Simulation summary

[r2SCAN+rVV10] a-HfO2 slab with 6.7 surface OH per nm², H2O adsorbed on a full inhibitor layer of trichloro(propyl)silane (bound by Si(nPr)Cl3 + H* → SiC3H7Cl2* + HCl; 2.5 per nm²), 1.19 nm² supercell (remark: one patch of a glass that a learned potential made): shortest distance from the molecule's O to the surface's Hf = 2.32 Å, shortest distance from the molecule's H to the surface's Cl = 2.19 Å, net Bader charge of the adsorbed molecule = 0.02 e